Computed values

Within RPA, NaCl-type barium sulphide (lattice parameters and atomic positions from r2SCAN+rVV10) is found to have a cohesive energy of 4.70 eV per atom. As measured, it has a cohesive energy of 4.7 eV per atom (from formation heats).
layered LiCoO2 (R-3m) was studied in r²SCAN+rVV10, where its cohesive energy equals 4.87 eV per atom.
YNiC₂ (Amm2) was studied in r²SCAN, where its cohesive energy equals 6.43 eV per atom.
Within r²SCAN, coloradoite (mercuric telluride) is found to have a cohesive energy of 1.57 eV per atom. Experimentally, it has a cohesive energy of 1.64 eV per atom.
Within r²SCAN+rVV10, Hf3Si2 (P4/mbm) is found to have a cohesive energy of 6.80 eV per atom.
Within diffusion Monte Carlo, powellite (calcium molybdate) (geometry optimized with r2SCAN) is found to have a cohesive energy of 5.65 eV per atom.
Within r²SCAN+rVV10, PbSiO3 (P2/c) is found to have a cohesive energy of 5.70 eV per atom.
Ba3ThSe7 (Imm2) was studied in r²SCAN, where its cohesive energy equals 4.62 eV per atom.
Within r²SCAN+rVV10, D88 pentatitanium trisilicide is found to have a cohesive energy of 5.70 eV per atom.
Within diffusion Monte Carlo, phenacite (beryllium silicate) (geometry optimized with r2SCAN) is found to have a cohesive energy of 6.29 eV per atom.
strontianite (strontium carbonate) (Pnma) was studied in r²SCAN, where its cohesive energy equals 6.03 eV per atom.
Within r²SCAN, CuAl2-type iron digermanide is found to have a cohesive energy of 4.04 eV per atom.